Task: estimate the rev-vdW-DF2 result for a C5H5 adsorbate layer on the rhodium (111) surface (1.57 nm² cell) (remark: not checked against measurements).
Answer: ΔEf per adsorbate at 0.6 nm^-2 vs. CH₄(g) and H₂(g), mean 3.55 eV, ΔEf per adsorbate at 1.3 nm^-2 vs. CH₄(g) and H₂(g), mean 3.61 eV, ΔEf per adsorbate at 1.9 nm^-2 vs. CH₄(g) and H₂(g), mean 3.67 eV, ΔEf per adsorbate at 2.5 nm^-2 vs. CH₄(g) and H₂(g), mean 3.73 eV and ΔEf per adsorbate at 3.2 nm^-2 vs. CH₄(g) and H₂(g), mean 4.18 eV

Task: estimate the r2SCAN on HSE06 geometries result for an interstitial Au atom in alpha-quartz silica (charge +2, spin 1/2, about C2 symmetry, nucleus: Au with 2 O at 2.04 Å, part of the defect and with the most spin).
Answer: spin-up minus spin-down electron count in the atom's Voronoi cell 0.545 electrons

Q: What does r2SCAN give for shear displacement of 1/6[112̄] across the (111) slip plane in aluminum antimonide (F4̄3m) (in the glide set, under 2% tensile biaxial strain in the plane) (remark: not checked against measurements)?
A: The γus (normal relaxation only) is 1045 mJ/m², the normalised shear displacement at the peak of the γ-line, out-of-plane relaxation only is 0.5, the maximum restoring stress, relaxation along the plane normal only is 13.38 GPa and the γ-surface energy at the full slip vector, atoms relaxed only perpendicular to the slip plane is 39.9 mJ/m².

Task: estimate the HSE06 + Boltzmann transport with a constant mean free path result for Sc2Ru12P7 (P-6) (r2SCAN structure) (remark: not checked against measurements).
Answer: [ρ(B) − ρ(0)]/ρ(0) (orbital, B ⊥ J, mean of three axes, Bλ = 100 T nm) 1.2 %, [ρ(B) − ρ(0)]/ρ(0) (orbital, B ⊥ J, mean of three axes, Bλ = 1000 T nm) 40 %, longitudinal orbital MR ratio [ρ(B) − ρ(0)]/ρ(0) at Bℓ = 100 T nm, three-axis mean 0.68 % and longitudinal orbital MR ratio [ρ(B) − ρ(0)]/ρ(0) at Bℓ = 1000 T nm, three-axis mean 18 %

Q: What does HSE06 on r2SCAN geometries give for a Ga atom (neighbours O at 1.78, 1.85 and 1.89 Å; nearest metal Ga at 3.00 Å; 1.9 Å from the defect) with the most spin in its sphere at an O vacancy (charge +1; the missing O was bonded to 1 In, 1 Ga and 2 Zn; nearest metals Ga at 1.9 Å, Zn at 2.2 Å, Zn at 2.3 Å, In at 2.5 Å and Zn at 3.3 Å) in non-crystalline InGaZnO₄ (remark: not checked against measurements; a learned potential made the glass; it may ionize in a larger cell; this method's Ga and In couplings were 30 to 70% too small in two measured radicals; the isotropic part lacks core polarization; this form is never the stable one in HSE06)?
A: The isotropic hyperfine parameter for ⁶⁹Ga is 1636 MHz, the smallest-magnitude ⁶⁹Ga A-tensor principal value is 1572 MHz, the intermediate-magnitude principal component of the gallium-69 hyperfine interaction is 1574 MHz and the ⁶⁹Ga HFC tensor principal value of greatest magnitude is 1760 MHz.

Q: What does RPBE//rev-vdW-DF2 give for F/RuSi(110) with mixed Ru/Si termination (CsCl-type) (0.97 nm² cell) (remark: not checked against measurements)?
A: The ΔEf per adsorbate at 1.0 nm^-2 vs. F₂(g), mean is -3.33 eV, the ΔEf per adsorbate at 4.1 nm^-2 vs. F₂(g), mean is -3.23 eV, the ΔEf per adsorbate at 6.2 nm^-2 vs. F₂(g), mean is -3.18 eV and the ΔEf per adsorbate at 8.2 nm^-2 vs. F₂(g), mean is -3.12 eV.

Q: What does r2SCAN give for a substitutional Au impurity adjacent to an interstitial H atom in silicon-I (net spin 1 μB at charge -1 and 0 μB at charge -2) (remark: one charge would lose its carrier to a band; a real capture probably passes through an excited state; such barriers missed their lab check, and real ones can be far lower)?
A: The electron capture barrier Eb (classical, CCD, initial charge state q = -1) is 0.06 eV, the electron capture barrier from Marcus theory (initial charge state -1) is 0.05 eV and the activation barrier for capture of a hole at charge -2, Marcus model is 1.24 eV.

Q: What does r2SCAN+rVV10 give for the etch step SOCl2(g) → Cl (on 1 Ti) + SOCl (on 1 O and 1 Ti) (SOCl2 breaking its S-Cl bond) on bare (101)-oriented anatase TiO₂ surface (1.16 nm² cell) (remark: not checked against measurements)?
A: The adsorption energy ΔE_ads of the unreacted species (more negative = more strongly bound) is -0.83 eV and the energy of the product state with respect to the non-interacting reactants is -1.34 eV.